Calculated properties

MgP<sub>2</sub>O<sub>6</sub> (space group C2/c)
functional: r2SCAN
maximum directional lattice thermal conductivity at 300 K from the Boltzmann transport equation with r2SCAN: 12.38 W/m·K

BaPdGe<sub>2</sub> (space group Cmcm)
functional: r2SCAN
principal plasma energy ratio ħω_p,mid/ħω_p,max: 0.82
solar-weighted absorptance of a planar surface: 46 %
visible light transmission (VLT) at 10 nm film thickness: 40 %
−Re(ε)/Im(ε) at a wavelength of 633 nm: 0.12
R(633 nm): 49 %
difference in reflectivity between polarization directions at a wavelength of 633 nm: 12 points

CuCd<sub>2</sub>GaTe<sub>4</sub> (space group I-42m)
functional: HSE06
average volume per atom: 31.4 Å3/atom

UHf<sub>4</sub>N<sub>6</sub> (space group Cmcm)
functional: r2SCAN, from the optical spectrum
plasma frequency of the Drude term: 2.20 eV

ThCo<sub>2</sub>Ge<sub>2</sub> (space group I4/mmm), gap: HSE06, wavelength: 365, period: 100, width: 30, height: 225
functional: Meep, on r2SCAN
WGP ER (λ = 365 nm): 47.9 dB
wire-grid transmission for the passed polarisation at 365 nm: 55 %

CsCl-type GdAl (space group Pm-3m), (211) surface
functional: r2SCAN
work function Φ: 3.12 eV

GaTi<sub>3</sub>N<sub>4</sub> (space group Pm-3m)
functional: r2SCAN
formation energy from the elements: -1.38 eV per atom

Zn<sub>2</sub>TiO<sub>4</sub>(001) surface (space group P4<sub>3</sub>22)
functional: r2SCAN+rVV10
surface energy σ: 1.28 J/m^2

As2OSe2 (space group P-1)
functional: Boltzmann equation in r2SCAN+rVV10
proportion of κ<sub>L</sub> due to wave-like phonon tunnelling at 300 K (Boltzmann equation, r2SCAN): 10.00 %
ratio of maximum to minimum directional lattice thermal conductivity at 300 K from the Boltzmann transport equation with the r2SCAN functional: 2.62
lattice thermal conductivity along the least conductive direction at 300 K (BTE, r2SCAN): 0.80 W/m·K
average phonon linewidth-to-frequency ratio at 300 K from the Boltzmann transport equation with r2SCAN: 2.20 %
lattice thermal conductivity (κ<sub>xx</sub> + κ<sub>yy</sub> + κ<sub>zz</sub>)/3 at 300 K (r2SCAN, BTE): 1.38 W/m·K

Y<sub>2</sub>BiSe (space group R-3m)
functional: r2SCAN+rVV10
average volume per atom: 27.2 Å3/atom

BaSrLuBiO<sub>6</sub> (space group Pc), gap: HSE06, wavelength: 302, thickness: 500
functional: r2SCAN with independent particles and HSE06's gap, where absorption reaches 1 per μm
remark: by direct transitions alone, 0.23 eV above the indirect gap
photon energy at which the absorption coefficient reaches 1 μm⁻¹: 3.66 eV

Sb<sub>5</sub>O<sub>7</sub>I (space group Pnn2)
functional: HSE06
formation energy from the elements: -1.19 eV per atom

LuMn<sub>4</sub>Al<sub>8</sub> (space group I4/mmm)
functional: r2SCAN
maximum on-site magnetic moment: 2.67 μ_B
magnetisation μ<sub>0M</sub>: 0.00 T
abs((N_↑ − N_↓)/(N_↑ + N_↓)) at E<sub>F</sub>: 0.00 %
lowest energy among non-FM spin configurations, referenced to FM: -30 meV per magnetic atom

Gd<sub>2</sub>PtAl<sub>6</sub>Si<sub>4</sub>(10-17) surface (space group R-3m)
functional: r2SCAN
surface energy σ: 0.96 J/m^2

La<sub>3</sub>AlS<sub>6</sub> (space group Cmc2<sub>1</sub>)
functional: r2SCAN+rVV10
r2SCAN-BTE κ<sub>l</sub> ∥ a at 300 K: 3.33 W/m·K
r2SCAN lattice thermal conductivity κ<sub>L</sub> in the b direction at 300 K from the phonon Boltzmann equation: 2.82 W/m·K
lattice thermal conductivity along the c axis at 300 K (BTE, r2SCAN): 3.92 W/m·K
r2SCAN BTE mean free path Λ<sub>50</sub> at 50% thermal conductivity accumulation at 300 K: 83.0 nm
average lattice thermal conductivity κ<sub>L</sub> at 300 K without isotope scattering (Boltzmann transport equation, r2SCAN): 3.37 W/m·K
proportion of heat-carrying phonon scattering due to four-phonon interactions in an r2SCAN BTE calculation at 300 K: 4.0 %

CsGdSiS<sub>4</sub> (space group P2<sub>1</sub>2<sub>1</sub>2<sub>1</sub>)
functional: HSE06
computed E<sub>gap</sub>: 3.93 eV